First-principles data

- Ge2SbAlS5, 2D slab, under an in-plane biaxial strain of +0.8%: DFT (PBEsol) avg. NN distance r$_{NN}$ 2.581 Å, vertical distance between the top and bottom atoms 12.17 Å, min. S–1NN distance 2.384 Å, maximum first-shell S–neighbour separation r$_{max}$ 2.853 Å
- MoAlGe (space group P3212), +2.4% biaxial strain in the (0001) plane, other dimensions held: DFT (PBEsol) avg. NN distance r$_{NN}$ 2.632 Å, min. Ge–1NN distance 2.631 Å, maximum first-shell Ge–neighbour separation r$_{max}$ 2.850 Å
- orthorhombic SrPbGeO$_4$ (space group P2$_1$2$_1$2$_1$, No. 19), +2.25% equibiaxial strain in (010), other strain components zero: DFT (PBE) avg. NN distance r$_{NN}$ 1.968 Å, min. O–1NN distance 1.772 Å, maximum first-shell O–neighbour separation r$_{max}$ 1.809 Å
- beta-quartz GeO2 (space group P6222): DFT (PBE) (remark: doubtful) avg. NN distance r$_{NN}$ 1.766 Å, mean bond length between the Ge site and its 4 nearest neighbours 1.766 Å
- MoWTe$_3$S, 2D slab: r2SCAN meta-GGA avg. NN distance r$_{NN}$ 2.564 Å, vertical distance between the top and bottom atoms 3.837 Å, unit cell dimension a 6.885 Å, b-axis lattice constant 11.97 Å, mean distance between the Mo site and its first-shell neighbors 2.415 Å
- NiAs-type TiAs (space group P6$_3$/mmc, No. 194), +1.6% equibiaxial strain in (0001), other strain components zero: DFT (PBEsol) avg. NN distance r$_{NN}$ 2.606 Å, min. As–1NN distance 2.606 Å, maximum first-shell As–neighbour separation r$_{max}$ 2.606 Å
- rhombohedral Li$_2$NbBiO$_6$ (space group R$\bar{3}$, No. 148), +4.5% equibiaxial strain in (0001), other strain components zero: DFT (PBE) avg. NN distance r$_{NN}$ 2.054 Å, min. O–1NN distance 2.019 Å, maximum first-shell O–neighbour separation r$_{max}$ 2.193 Å
- monoclinic ScAu$_2$FeO$_4$ (space group C2/m, No. 12), +1% equibiaxial strain in (001), other strain components zero: r2SCAN meta-GGA avg. NN distance r$_{NN}$ 2.062 Å, min. Fe–1NN distance 2.074 Å, maximum first-shell Fe–neighbour separation r$_{max}$ 2.075 Å